Simulation summary

Calculations on 1T-titanium diselenide with rev-vdW-DF2 yield a N(E) within ~0.4 eV of EF of 0.363 states/eV per atom.
With GGA-PBEsol, we obtain for a neutral Al-on-Mo antisite in MoCuAl2 (space group Cmmm) (32-atom cell) a N(E) within ~0.4 eV of EF of 0.391 states/eV per atom.
Calculations on 1T-silicon ditelluride with LDA yield a N(E) within ~0.4 eV of EF of 0.447 states/eV per atom.
Calculations on Sn_Ge in CaPtGe (space group P31m, No. 157) (1 in 9) with r2SCAN+SOC yield a N(E) within ~0.4 eV of EF of 0.405 states/eV per atom.
With HSE, we obtain for Ti substituting for Hf in HfSb2 (space group P4/nmm) (1 in 8) a N(E) within ~0.4 eV of EF of 0.287 states/eV per atom.
Calculations on Ca8Pd3Au3Zn2 (space group Fmm2, No. 42) with r²SCAN yield a N(E) within ~0.4 eV of EF of 0.470 states/eV per atom and an alloy formation enthalpy from the Pmm2 parent compounds Ca4Au3Zn and Ca4Pd3Zn of -10.48 meV per atom.
Calculations on Bi_Ti in Ti2ZnN MAX phase (25% Bi) with HSE yield a N(E) within ~0.4 eV of EF of 0.332 states/eV per atom.
With GGA-PBEsol, we obtain for a neutral Mo vacancy (site 4 of 4) in Ta3Mo5 (space group I4mm) (32-atom cell) a N(E) within ~0.4 eV of EF of 0.662 states/eV per atom.
Calculations on Pd_Cu (site 6 of 6) in Cu11Sb3 (space group Pm, No. 6) (1 in 22) with SCAN+rVV10 yield a N(E) within ~0.4 eV of EF of 0.254 states/eV per atom.
Calculations on Nb_Mo (8-fold site) in V4Mo3Co (space group P4/mmm, No. 123) (1 in 12) with GGA-PBEsol yield a N(E) within ~0.4 eV of EF of 0.968 states/eV per atom, a spin polarization near the Fermi level of 7.72 %, a total spin moment per cell of 3.758 μ_B and a maximum atom-resolved spin moment of 0.866 μ_B.
Calculations on diamond cubic tin with HISS yield a N(E) within ~0.4 eV of EF of 0.018 states/eV per atom.
Calculations on V3Se (space group Pm-3n, No. 223) with AM05 yield a N(E) within ~0.4 eV of EF of 0.600 states/eV per atom.
Calculations on neutral V_Ag in BaMg6Ag2 (space group P4/mmm, No. 123) (36-atom cell) with optB88-vdW yield a N(E) within ~0.4 eV of EF of 0.520 states/eV per atom.
Calculations on Fe12PdPt3 (space group Im-3m, No. 229) with r²SCAN yield a N(E) within ~0.4 eV of EF of 0.867 states/eV per atom, a spin polarization near the Fermi level of -72.51 %, a maximum atom-resolved spin moment of 3.098 μ_B, a μ_orb of the most magnetic element of 0.063 μ_B and an alloy formation enthalpy from the Pm-3m parent compounds Fe3Pt and Fe3Pd of -1.398 meV per atom.
Calculations on Ti_Al in MoAl12 (space group Im-3, No. 204) (8.33% Ti) with HSE yield a N(E) within ~0.4 eV of EF of 0.369 states/eV per atom.
Calculations on Hf_Sc in ScRhGe (space group Pnma, No. 62) (1 in 8) with r2SCAN+SOC yield a N(E) within ~0.4 eV of EF of 0.438 states/eV per atom.
With r2SCAN+rVV10, we obtain for neutral Nb_Ti (site 2 of 2) in NbWTi2O8 (space group Cmm2, No. 35) (24-atom cell) a N(E) within ~0.4 eV of EF of 0.377 states/eV per atom.
Calculations on a neutral Al-on-Ta antisite in Mg2TaAlB8 (space group P6/mmm) (48-atom cell) with mTASK yield a N(E) within ~0.4 eV of EF of 0.112 states/eV per atom.
With GGA-PBEsol, we obtain for I_Se in MgAgSe2O6 (space group C2/m, No. 12) (1 in 6) a N(E) within ~0.4 eV of EF of 0.209 states/eV per atom.
With rVV10, we obtain for neutral v_S (site 1 of 3) in VSnS3Te (space group P3m1, No. 156) (24-atom cell) (remark: doubtful: the cell, or its vacuum, may be too small for this result) a N(E) within ~0.4 eV of EF of 0.476 states/eV per atom, a spin polarization near the Fermi level of 23.39 %, a total spin moment per cell of 1.397 μ_B and a maximum atom-resolved spin moment of 1.308 μ_B.
Calculations on Fe_Co in Ti2Mn2IrCoGe2 (space group P-4m2, No. 115) (1 in 4) with GGA-PBEsol yield a N(E) within ~0.4 eV of EF of 0.607 states/eV per atom.
Calculations on Tl_In in Y6In2N (space group Fm-3m, No. 225) (1 in 8) with vdW-DF-cx (remark: doubtful) yield a N(E) within ~0.4 eV of EF of 0.749 states/eV per atom.
Calculations on ScHfIr2 (space group P4/mmm, No. 123) with r²SCAN (remark: doubtful) yield a N(E) within ~0.4 eV of EF of 0.467 states/eV per atom.
With GGA-PBEsol, we obtain for neutral V_P (next to 4 Hf and 5 Ti) in HfTi3P2 (space group I4mm, No. 107) (30-atom cell) a N(E) within ~0.4 eV of EF of 0.690 states/eV per atom.